Rh Σ3(111) grain boundary with F substituted at both the loose and tight sites (2× supercell); PET-MAD (a learned potential); average segregation energy per defect -1.47 eV; EGB -3.71 J/m^2; excess volume 2.04 Å